Simulation summary

| Compound | Symmetry | Case | Functional | Remark | Result |
|---|---|---|---|---|---|
| EuGe2-type CaSi2 (11-20) surface | P-3m1 | 7.8 Å thick | PBE+D4 | doubtful: it includes the strain energy of another functional's geometry | surface energy 0.91 J/m² |
| Ag2AuTi (110) surface | P4/mmm | 9.5 Å thick | DFT (PBEsol) | - | density of states within about 0.2 eV of the Fermi level 0.715 states/eV per atom; spin polarisation near the Fermi level 16.40 %; largest spin moment on one atom 0.969 μB |